r²SCAN run on wurtzite Si0.5Ge0.5 (P6_3mc), uniaxially strained by +2.4% along [11-20] finished: total energy per atom referenced to zero strain = 5.993 meV/atom, uniaxial stress (tension positive) = 3.739 GPa
MACE-MPA-0 (machine-learned potential) run on Zr2Hf4C3N3 (Cm), biaxial ε_∥ = +1.2%, (010) plane finished: total energy per atom referenced to zero strain = 5.898 meV/atom, average in-plane stress (σ_xx + σ_yy)/2 (tensile > 0) = 6.330 GPa
WC run on cubic spinel In2CdO4, uniaxial ε_[110] = +1.5%, ε_⊥ = 0 finished: total energy per atom referenced to zero strain = 2.027 meV/atom, uniaxial stress (tension positive) = 3.069 GPa
PET-OMat-S (machine-learned potential) run on Ni5PdFeMn (Amm2), biaxial ε_∥ = -1.5%, (001) plane finished: total energy per atom referenced to zero strain = 3.976 meV/atom, average in-plane stress (σ_xx + σ_yy)/2 (tensile > 0) = -3.717 GPa
GGA-PBE run on GeSiN2O (Cm), biaxial ε_∥ = +3%, (001) plane (remark: doubtful) finished: total energy per atom referenced to zero strain = 20.22 meV/atom
HSE03 run on ordered Hf0.5Ti0.5VO4 (Pm), biaxial ε_∥ = +2.4%, (010) plane (remark: doubtful: it includes the strain energy of another functional's geometry) finished: total energy per atom referenced to zero strain = 9.918 meV/atom
rev-vdW-DF2 run on CaH4ZnO4, two-dimensional (2D) nanosheet, under an in-plane biaxial strain of +1% finished: total energy per atom referenced to zero strain = 0.812 meV/atom, average in-plane stress (tensile positive) = 0.684 N/m
rigid-ion Morse (force field) run on ordered BaZr0.5Ti0.5O3 (Fm-3m), uniaxially strained by +0.5% along [110] finished: total energy per atom referenced to zero strain = 0.252 meV/atom, uniaxial stress (tension positive) = 1.175 GPa
SevenNet-0 (machine-learned potential) run on B1 NaH, +1% (001) biaxial strain, out-of-plane dimension fixed finished: total energy per atom referenced to zero strain = 0.497 meV/atom, average in-plane stress (σ_xx + σ_yy)/2 (tensile > 0) = 0.551 GPa
LDA run on HgZnO2 (Cmmm), +3.6% uniaxial strain along [100] finished: total energy per atom referenced to zero strain = 3.643 meV/atom, uniaxial stress (tension positive) = 2.406 GPa
SevenNet-0 (machine-learned potential) run on ordered Hf0.25Zr0.5Ti0.25O2 (C222), +3.6% (001) biaxial strain, out-of-plane dimension fixed finished: total energy per atom referenced to zero strain = 39.22 meV/atom, average in-plane stress (σ_xx + σ_yy)/2 (tensile > 0) = 11.77 GPa
PET-MAD-S 1.6 (machine-learned potential) run on ordered ZnSn0.5Ge0.5O3 (C2/m), uniaxially strained by -1% along [001] finished: total energy per atom referenced to zero strain = 0.956 meV/atom, uniaxial stress (tension positive) = -2.665 GPa